Computed values

crystal	symmetry	method	logarithmic average frequency of the Eliashberg function α²F(ω) with spin-orbit effects [meV]	λ⟨ω²⟩ with SOC [meV²]
Ta2Ru3Pd3	Pmmm	DFT (PBEsol)	18.8	125